Calculated properties

| Crystal | Case | Method | Remark | Result |
|---|---|---|---|---|
| clean Si(100)-p(2×2) with buckled dimers | band of the antisymmetric C-H stretch of CH2 bonded to C and N (the lower in wavenumber of 2 such; one mode per cell) at the reacting site after the step Hf(NEtMe)4 → Hf(NEtMe)3* + NEtMe*, 1.2 nm² cell | rev-vdW-DF2 | the product may have lower forms | ω_harm 2866 cm-1 |
| alpha-cristobalite SiO2 (101) surface carrying 4.9 × 10¹⁴ NH2/cm² | band of the rock of NH2 bonded to Si (mixed with the motion of the slab's own bonds; Si-N stretch of NH2 bonded to Si; 9 modes per cell), 1.6 nm² cell | rev-vdW-DF2 | such values missed their lab check in r2SCAN+rVV10; one of several forms of this termination | intensity-weighted mean harmonic frequency 900 cm-1 |